DFT results

With the Wannier-Mott model (on r2SCAN's masses and permittivity), we obtain for TlDyS2 (R-3m) (remark: by the Wannier-Mott model; 4f levels left out) a calculated Eb of the optical-gap exciton of 0.08 eV.
Calculations on Cr1 In1 Mg1 O4 (Imma, orthorhombic) with r2SCANh yield a mean atomic volume of 11.5 A^3/atom.
With r²SCAN, we obtain for Al4 Gd1 Y1 (F-43m, cubic) a maximum local magnetic moment of 7.35 Bohr magnetons, a volume magnetization μ0M of 0.75 T, a magnitude of the spin polarisation P at the Fermi energy of 26 % and an energy advantage of parallel spin alignment over the best alternative arrangement of 32 meV per magnetic atom.
With r²SCAN, we obtain for Al1 B2 O6 Sc1 (R-3, rhombohedral) a formation energy of -3.12 eV/atom.
Calculations on the Ir2 Sr1 (311) surface (Fd-3m, cubic) with r²SCAN yield a specific surface energy of 1.43 J/m².
Calculations on Cd2 O7 Sb2 (Fd-3m, cubic) with HSE06 yield an n-type Fermi surface complexity factor Nv*K* from HSE06 of 1, a HSE06 electron effective mass along the lightest direction of 0.25 m₀, a me* (HSE06, heaviest direction) of 0.25 m₀, a minimum same-k energy spacing from the lowest conduction band to the next near the conduction band minimum in HSE06 of 2.95 eV, an assured n-type complexity factor calculated with the HSE06 hybrid functional of 1 and an assured DOS mass md* for electrons from HSE06 of 0.24 m₀.
With r²SCAN, we obtain for Cd2ZnTe3 (Cc) a bulk modulus K of 43 GPa.
Calculations on the Si2 Ta3 Ti1 (001) surface (Fmm2, orthorhombic) with r²SCAN yield a specific surface energy of 2.89 J/m².
With r2SCAN+rVV10, we obtain for Al4 Cd1 P4 Se1 (R3m, rhombohedral) a mean atomic volume of 21.7 A^3/atom.
With r2SCAN+U+rVV10, we obtain for LaNiB3O7 (Cmme) a shear elastic modulus of 126 GPa and a modulus of elasticity in tension of 315 GPa.
Calculations on Bi1 O48 V16 Zn15 (P1, triclinic) with r2SCAN+U yield a shear elastic modulus of 38 GPa and a modulus of elasticity in tension of 105 GPa.
Calculations on monoclinic GeP with r2SCAN+rVV10 yield an E_exf of 18.6 meV/Å² and an exfoliation energy without dispersion correction of 3.44 meV/Å².
With r2SCAN+rVV10, we obtain for the Bi1 Li1 Nd1 (102) surface (Pnma, orthorhombic) (remark: perhaps lowered by a distortion) a specific surface energy of 0.82 J/m².
Calculations on calcio-olivine (Ca2SiO4) with G0W0 from r2SCAN yield a calculated minimum direct band gap (G0W0+SOC) of 7.37 eV and a calculated direct QP gap minus fundamental QP gap (G_0W_0, SOC included) of 0.14 eV.
Calculations on Heusler LaCu2In with r²SCAN yield a calculated density of 7.86 g cm⁻³, a decomposition energy ΔEd (compound minus competing phases) of 68 meV per atom, a cohesive energy of the solid of 3.82 eV/atom and a N(EF) of 0.35 per eV per atom.
Calculations on Ag2CuSbSe4 (I-42m) with r2SCAN+rVV10 yield a lowest formation energy of an AB + BA antisite defect pair of -0.08 eV.